At the r2SCAN+rVV10 level, BiSb<sub>5</sub>Se<sub>3</sub>Te<sub>6</sub> (space group Cm) shows an average interlayer distance d of 10.17 Å.